First-principles data

[ωB97X-D3(BJ)] gas-phase addition WO2Cl2 + SiCl(CH3)3 → WO(Si(CH3)3(O))Cl3: Hirshfeld charge on W in the product = 0.75 e, Hirshfeld charge on Si in the product = 0.45 e
[ωB97X-D3(BJ)] insertion W(CH3)6(g) + SiCl2(g) → W(SiCl2CH3)(CH3)5(g): Hirshfeld charge on W in the product = 0.52 e, Hirshfeld charge on Si in the product = 0.26 e